First-principles data

DFT (PBEsol) predicts that Mg incorporated on the Li sublattice (Mg_{Li}) in Li2FeCoO4 (#166) (1 in 8) (remark: doubtful) has a total spin moment ms of the cell of 7 Bohr magnetons and a maximum site-projected spin moment of 3.523 Bohr magnetons. DFT (PBEsol) gives the (111) face of cubic Ag2O (#224) (10.9 Å film) a VBM depth below vacuum of 5.0 eV. DFT (PBE) gives the (010) surface of HfSiO4 (Cmmm) (13.0 Å film) a VBM depth below vacuum of 7.3 eV. DFT (PBEsol) gives Zn3S2Te (#146) a formation enthalpy of -0.6 eV atom⁻¹. PBE+D4 gives the (11-20) face of CuPt-ordered In2PAs (4.2 Å film) an electron affinity χ of 3.6 eV. MACE-MPA-0 (machine-learned potential) gives Ta incorporated on the Nb sublattice (Ta_{Nb}) (site 2 of 2) in Nb2WMoS8 (#25) (1 in 4) (remark: doubtful: it includes the strain energy of another functional's geometry) a substitutional energy of -0.2 eV. optB88-vdW predicts that Zr2SnPtS8 (C2/m) (remark: doubtful: it includes the strain energy of another functional's geometry) has a formation enthalpy of -1.1 eV atom⁻¹. SCAN predicts that LuFeNiB2C (#119) (remark: doubtful: it includes the strain energy of another functional's geometry) has an energy of mixing ΔE_mix (reference states: LuNi2B2C and LuFe2B2C, both in space group I4/mmm) of 39.57 meV/atom. AM05 predicts that the (11-20) face of In2AsSb (#156) (8.9 Å film) has an electron affinity χ of 3.9 eV. DFT (PBE) gives Zr substituting for Nb in TaNbCN (R3m) (1 in 7) a substitutional energy of -1.2 eV. PBE+D3 predicts that Ge incorporated on the Si sublattice (Ge_{Si}) in 1H-CaAlSi (#187) (1 in 8) has a substitutional energy of -0.2 eV. DFT (PBE) predicts that Y2ScAlN4 (#160) has a bulk modulus of 179 GPa. DFT-LDA predicts that a neutral Mg monovacancy (V_{Mg}) in MgAg (#166) (32-atom cell, Ag-rich) has a formation energy E_f of 0.8 eV. DFT (PBEsol) gives YGaAl2N4 (#12) a calculated band-gap energy of 1.8 eV. DFT (PBE) gives Mn3ReNi8In4 (#221) a crystal density of 9.486 g/cm3, a mean NN distance of 2.607 Å, an a-axis lattice constant of 6.073 Å, an average distance d_avg from Mn to the 8 nearest atoms of 2.646 Å and an average distance d_avg from Re to the 8 nearest atoms of 2.583 Å. WC gives the (110) face of TiPdSi (#216) (4.1 Å film) (remark: doubtful: it includes the strain energy of another functional's geometry) a surface energy of 2.1 J/m^2.